Computed values

## Rb2RhF6 (P-3m1, no. 164)
HSE06 results
net magnetic moment μ: 0.1 μB/atom

## VSiO3, (001) film, about 10 Å thick (on the ordered crystal's own axes), with Se for the outermost O
PBEsol results
net magnetic moment μ: 0.5 μB/atom

## MnFe2Ge (F-43m), (110) surface, 7.9 Å film
r2SCAN results
net magnetic moment μ: 2.2 μB/atom

## BaMnP2S8 (P-3, no. 147), (10-10) slab, 10.0 Å film
HSE06 results
net magnetic moment μ: 0.2 μB/atom